Formula & Symmetry & Method & Result & expt. \\
\hline
BiGeTe3 & #162 & HSE06+D3 & net moment 0.0 μB per atom & - \\
NbHf2Ge2 (201) & #127 & r2SCAN+rVV10 & work function 4.4 eV & - \\
rhombohedral Bi2Se3 & #166 & r2SCAN+D4 & elongation of the equilibrium shape 1; flatness of the equilibrium shape 3.19; share of the equilibrium shape on its main form of face 58 %; mean surface energy of the equilibrium shape 0.25 J/m²; formation energy of a 5 nm particle -0.364 eV per atom; sphericity of the equilibrium shape 0.74 & - \\
Be2PH & R-3m & hybrid DFT (HSE06) & net moment 0.0 μB per atom & - \\
GaZnON & #26 & DFT (r2SCAN) & shear modulus 66 GPa; Young's modulus 175 GPa & - \\
hexagonal ZnSe & - & r2SCAN+rVV10 & theoretical band gap 1.9 eV & band gap = 2.83 eV (wurtzite) \\
Zn2NCl & #33 & DFT (r2SCAN) & net moment 0.0 μB per atom & - \\
BiSbS3 & #62 & HSE06+D3 & volume 23 Å³ per atom & - \\
ordered W0.8125Mo0.1875 & #38 & DFT (r2SCAN) & net moment 0.0 μB per atom & - \\
Tl2GeSe3 (100) & #2 & r2SCAN+rVV10 & surface energy 0.2 J/m² & - \\
Al3Mn4V2 & #164 & DFT (r2SCAN) & mean energy of a set of vacancies 1.44 eV & - \\
low-temperature covellite (CuS) & - & DFT (r2SCAN) & density 4.75 g/cm³; energy above competing phases 8 meV/atom; cohesive energy 3.70 eV/atom; states at Fermi level 0.28 per eV per atom & CuS (P63/mmc): cohesive energy = 670.2 kJ/mol, or 3.473 eV per atom (standard enthalpy of atomisation at 298 K); CuS (covellite, P63/mmc): density = 4.682 g/cm³ (298 K, X-ray density) \\